tetragonal Mg2Cd3S5 (100) (space group I-4m2), 8.2 Å thin film by SOGGA (remark: doubtful: it includes the strain energy of another functional's geometry) -> surface energy 0.5 J/m²